First-principles data

formula & space group & case & functional & remark & result \\
\hline
TiO$_{2}$ (anatase) & - & (101) film at +0.5% biaxial strain, space group C2/m & r²SCAN+rVV10 & not checked against measurements & proportion of the valence band edge derived from oxygen states 0.97; fractional contribution of titanium to the conduction band edge 0.98 \\
clean Ru(0001) surface & - & C atom (bonded to 3 H and Si; one of 3 alike) of intact adsorbed SiMe3Cl, coverage 0.99 per nm² & r²SCAN on r²SCAN+rVV10 geometries & at best metastable, as a reacted form is lower & Q$_{Bader}$ of C (ground state) -0.76 e; Bader atomic charge q(C) in the core-hole final state, hole charge counted -1.45 e; Bader electrons gained by the adsorbate upon core-hole creation (overestimates the charge transfer) 0.34; spread of initial-state C 1s binding-energy shifts over like sites (maximum minus minimum) 0.15 eV \\
gas-phase reaction HfCp2(NMe2)2 → HfCp2(NMe2) + NMe2 & - & - & ωB97M-V//PBE0-D3(BJ) & not checked against measurements & reaction enthalpy for bond cleavage at 298 K 311.3 kJ mol⁻¹; ΔG$_{r}$ at 298 K and 1 bar 251 kJ mol⁻¹; ΔG$_{r}$ at 500 K and 1 bar 211 kJ mol⁻¹; ΔG$_{r}$ at 700 K and 1 bar 172 kJ mol⁻¹ \\
gaseous Cu(OMe) & - & name: methoxocopper & ωB97M-V without VV10//ωB97X-D3(BJ) & not checked against measurements & mean static electronic polarisability 6.67 Å^3 \\
Ni–Cu pair (neutral atoms, isolated) & - & lowest electronic state found, head-on collision, by centre-of-mass energy & scalar-relativistic CCSD(T) & not checked against measurements & distance of closest approach r$_{0}$ at E = 1 eV 1.701 Å; distance of closest approach r$_{0}$ at E = 3 eV 1.596 Å; distance of closest approach r$_{0}$ at E = 10 eV 1.410 Å; distance of closest approach r$_{0}$ at E = 100 eV 0.964 Å \\
Pca2₁ ZrO$_{2}$ with 3.12% Ca on cation sites, compensated by vacancies on 1.56% of O sites & - & (111) film at 0% biaxial strain, one quasi-random Zr31CaO63 cell, lowest unconstrained path found for polarization reversal in 32 formula units & HSE06 on r²SCAN+rVV10 geometries & not checked against measurements & polarization switching barrier 27.2 meV per formula unit \\
Ni(iPr-amd)2 adsorbed on Ni-terminated δ-Ni2Si(100) (axes b < a < c) & - & iPr-amd: N,N'-diisopropylacetamidinate & r²SCAN+rVV10//rev-vdW-DF2 & the same calculation in rev-vdW-DF2 missed its lab check on binding energies & harmonic Gibbs free energy of adsorption at 10 Pa and 200 °C -1.87 eV; harmonic Gibbs free energy of adsorption at 10 Pa and 300 °C -1.50 eV; harmonic Gibbs free energy of adsorption at 10 Pa and 400 °C -1.14 eV \\
bixbyite In$_{2}$O$_{3}$ & Ia$\bar{3}$ & $\mathrm{Au_{In}}$ defect, in its lowest form at each charge & HSE06 & not checked against measurements & change in defect formation energy at -1.5% volumetric strain under hydrostatic deformation, charge state 0 41 meV; change in defect formation energy at +1.5% volumetric strain under hydrostatic deformation, charge state 0 -42 meV; ΔE$_{f}$ at -2% biaxial strain in the (001) plane, lowest-energy defect orientation, q = 0 -1 meV; ΔE$_{f}$ at +2% biaxial strain in the (001) plane, lowest-energy defect orientation, q = 0 -142 meV; change in defect formation energy at -1% strain under uniaxial stress along [110] for charge state 0, most favorable orientation -65 meV; change in defect formation energy at +1% strain under uniaxial stress along [110] for charge state 0, most favorable orientation -70 meV \\
zincblende InP & - & $\mathrm{V_{P}}$ defect, in its lowest form at each charge & DD-r²SCAN & - & relaxation volume in charge state +3 with the Fermi level at the valence band maximum 28.1 Å^3; relaxation volume in charge state +3 with the Fermi level at the conduction band minimum 70.2 Å^3; dΔE_f/dε for (001) in-plane biaxial strain (positive in tension), q = +3, ε$_{F}$ = 0 at the VBM -113 meV/%; formation energy strain slope, uniaxial tension ∥ [110], q = +3, E$_{F}$ − E$_{VBM}$ = 0 -56 meV/% \\
Rh2 Si1 & Pnma & $\mathrm{V_{Si}}$ defect & r2SCAN & not checked against measurements; a lower path may exist & migration volume ΔV$_{m}$ along [010] 3.4 Å^3; attempt frequency for hops along the b axis (Vineyard theory) 53 THz; absolute value of the imaginary vibrational frequency of the transition state for the hop along b 2.3 THz \\
aqueous cleavage of the Si-N bond of Si(NH2)3-NHSiH3 (a cluster model of silicon nitride) by H2O2 (keeping its O-O bond) & - & 3 further explicit waters, etchant at 1 mol/L, an alternative to the lowest path found, associative path & LC-ωPBE-D3(BJ)/SMD//B3LYP-D4 & this method missed its lab check; ωB97M-V's Si-N barriers are far below those from measured etch rates & maximum Gibbs energy rise from the reactants or any minimum to a later transition state at 25 °C 53.6 kJ mol⁻¹ \\
non-crystalline InGaZnO$_{4}$ formed by cooling at 270 kelvin per picosecond & - & O atom (bonded to 2 Ga and 1 Zn; 3.53 Å from the defect) at an O vacancy (charge 0; the missing O was bonded to 2 In and 2 Zn; nearest metals In at 1.4 Å, Zn at 2.0 Å, Zn at 2.0 Å, Zn at 3.3 Å and Ga at 3.3 Å) & r2SCAN & such values missed their lab check; a learned potential made the glass; the structure isn't a minimum in HSE06; includes a lasting rearrangement of the glass & ¹⁷O quadrupole coupling C_Q (eQV_zz/h) 5.49 MHz; quadrupolar asymmetry parameter η$_{Q}$ 0.55 \\
H-covered Si(001)-(2×1) with unrebonded SB step edges, apart from the reacting sites & - & reaction Cl* + H* → HCl(g) (recombinative desorption) at two neighbouring atoms of a step's edge (Ge-Cl and Ge-H), 4.73 nm² cell & r²SCAN+rVV10 & not checked against measurements; a state with two lone dangling bonds may have a lower, spin-polarized form; its electronic state is in doubt & reaction energy to the separated products 2.40 eV; energy required to desorb the gaseous product 0.24 eV \\
amorphous multicomponent oxide with In, Ga and Zn cations in a mole ratio of 4:1:1 & - & In atom (with a share of the trapped electrons; neighbours O at 2.12, 2.16, 2.24, 2.46 and 2.51 Å; nearest metal In at 2.81 Å; 3.75 Å from the defect) at interstitial H (charge -1; as a hydroxyl; nearest metals Ga at 2.3 Å, In at 2.4 Å, In at 2.6 Å, Zn at 2.7 Å and In at 2.7 Å) & LAK on r²SCAN geometries & such values missed their lab check, which had only other elements; a learned potential made the glass; metals trap two of the electrons, and in HSE06 such forms are almost never as stable as charge +1 & ¹¹⁵In quadrupolar coupling constant C_Q -302 MHz; quadrupolar asymmetry parameter η$_{Q}$ 0.17 \\
clean (010) face of orthorhombic NiSi (Pnma, shortest axis b) & - & C atom (in C4F5; bonded to 2 F and C, and to Si of the surface) of reacted hexafluorobutadiene (split into C4F5 (on Ni and Si) and F (on Si)), coverage 0.89 per nm² & RPBE ΔSCF on r²SCAN+rVV10 geometries & its lab check passed, but had no case like this; the thin slab distorts; the surface is metastable, as it has a lower form; other products may be lower & E$_{B}$(C 1s) (E$_{F}$ = 0, calibrated to one experimental line) 287.56 eV \\
wurtzite GaN & - & $\mathrm{Co_{Ga}}$ defect & r²SCAN with HSE06 band edges & a further charge may be stable; this method missed its lab check & max. stable charge state q 2 e; lowest stable net charge -1 e \\
Rh(CH$_{2}$CHCH$_{2}$)(CO)(ads) on RhAl(110) with Al/Rh termination & - & - & rev-vdW-DF2 & this method missed its lab check & E$_{form}$ using solid Rh and CH$_{4}$, H$_{2}$O and H$_{2}$ gases as references 3.44 eV \\
(Be, Ti)-codoped w-AlN with Be on 8.33% and Ti on 8.33% of cation sites & - & stress-free, one quasi-random Al40Be4Ti4N48 cell & r²SCAN+rVV10 & - & mean basal-plane Born effective charge of Al (⊥ c) 2.58 e; average Born effective charge of Al along the c axis 2.76 e; mean basal-plane Born effective charge of Be (⊥ c) 1.81 e; average Born effective charge of Be along the c axis 2.01 e; mean basal-plane Born effective charge of Ti (⊥ c) 3.40 e; average Born effective charge of Ti along the c axis 3.93 e \\
fluorite-type CoSi2 & Fm-3m & vacancy of Co & PBEsol & not checked against measurements & diagonal component of the isotropic elastic dipole tensor, P$_{11}$ = P$_{22}$ = P$_{33}$ (positive for lattice expansion) -5.3 eV \\
gaseous SiCl2(OMe)⁺ & - & singlet, cation of: dichloro(methoxo)silicon & ωB97X-D3(BJ) & - & Hirshfeld atomic charge of Si 0.70 e; Hirshfeld atomic charge of each Cl 0.10 e; methoxo ligand charge (Hirshfeld) 0.08 e \\
perovskite SrTiO3 & - & (001) film at +3% biaxial strain, space group Ima2 & HSE06 on r²SCAN+rVV10 geometries & not checked against measurements & calculated VBM–CBM gap 3.93 eV \\
an isolated pair of neutral Ge and Ru atoms & - & lowest electronic state found, classical scattering by the repulsive part of the potential, Ru striking Ge at rest, by laboratory energy & scalar-relativistic r²SCAN & not checked against measurements & nuclear stopping cross section at 239 eV 501 eV Å²; nuclear stopping cross section at 717 eV 957 eV Å²; nuclear stopping cross section at 2392 eV 1730 eV Å²; nuclear stopping cross section at 7175 eV 2800 eV Å² \\
Ni1 Si2 & - & close-packed A-step edge (square microfacet) on the (111) face, fluorite structure, unreconstructed, terrace ending in a whole Si-Ni-Si layer, one layer high, from the vicinal (112) surface with terraces 8.8 Å wide, third lowest-energy edge termination in PBEsol at midway chemical potentials, whose least coordinated atom is Ni with 4 neighbours, with 1 fewer Si atom per period than the crystal and its terraces would have & PBEsol & - & decrease in step formation energy per step period upon structural relaxation 190 meV; broken-bond count per step-edge repeat length (terrace contribution subtracted, neighbour cut-off 2.80 Å) 2.67; repeat distance along the step 3.81 Å; ledge height 3.11 Å \\
gas-phase reaction Al(CH3CH(CH3)O)I2 → AlHI2 + CH3C(CH3)O & - & - & PBE0-D3(BJ) & the same calculation in ωB97M-V missed its lab check on main-group barriers; the saddle lies below the separated products & activation enthalpy at 298 K (one step) 112.3 kJ mol⁻¹; entropy of activation at 298 K and 1 bar for a single step -10 J/(mol K) \\